DFT results

With r2SCAN+rVV10, we obtain for the band of the C-C stretch of CH3 bonded to C (mixed with the N-C stretch of CH3 bonded to N; the higher in wavenumber of 2 such; 2 modes per cell) at the reacting site before the step O-H* + (O)2Hf(NEtMe)2* → (O)3Hf(NEtMe)* + HNEtMe (earlier: Hf(NEtMe)4 binds at O-H and loses NEtMe as HNEtMe, then the grafted group loses NEtMe as HNEtMe to another O-H) on SiO₂ (amorphous, surface OH: 4.1 nm⁻²) (A_cell = 1.5 nm²) (remark: one small patch, and a learned potential made the glass) an average interatomic distance in the bonds that stretch of 1.520 Å, a bond-projected interatomic force constant in Cartesian coordinates of 18.7 eV/Å² and a share of the assigned vibration in the band of 42 %.